Calculated properties

compound & case & theory & remark & result \\
\hline
amorphous SiO2 with 4.1 OH per nm² & HfCl4 adsorbed on a full inhibitor layer of methanesulfonic acid (bound by MeSO3H + OH* → CH3SO3* + H2O; 3.4 per nm²), 1.45 nm² cell & optB88-vdW//r2SCAN+rVV10 & not checked against measurements; one patch of a glass that a learned potential made; the slab has a lower form & E_ads of the molecule (negative = bound) -1.27 eV \\
tetragonal HfO2:Ca,Mo (P42/nmc, 6.25% Ca and 6.25% Mo relative to all cations) & relaxed lattice parameters and positions (zero stress), one Hf28Ca2Mo2O64 SQS, no configurational averaging & HSE & not checked against measurements; the tetragonal cell is distorted, and is tetragonal only on average; the cell is held, and may deform if free & average ion-clamped dielectric constant ε∞ 4.46 \\
the aqueous cleavage of the Si-O bond of SiF3-OPO(OH)2 (a cluster model of phosphosilicate glass) by water & 3 further explicit waters, in pure water, associative path & LC-ωPBE-D3(BJ)/SMD//B3LYP-D4 & this method missed its lab check & relative Gibbs energy of the pre-reactive complex (25 °C, separated reactants as zero) -14.6 kJ/mol; G(TS1) − G(separated reactants) for Si–O formation at 25 °C -3.1 kJ/mol; relative Gibbs energy of intermediate 1 (adduct, 25 °C, separated reactants = 0) -31.1 kJ/mol; free energy of the hydrogen-transfer transition state TS2 with respect to the isolated reactants at 25 °C -25.0 kJ/mol; relative Gibbs energy of the adduct INT2 (25 °C, separated reactants as zero) -43.3 kJ/mol; Gibbs free energy of TS3 (Si-O bond cleavage) relative to the separated reactants at 25 °C -19.1 kJ/mol \\
gaseous GaH2(NHtBu) & - & PBE0-D3(BJ) & - & d_Ga-H (central atom-ligand bond) 1.548 Å; d_Ga-N (central atom-ligand bond) 1.809 Å; q(Ga) of the central atom, IAO 0.56 e; q_Bader(Ga), central atom 1.30 e \\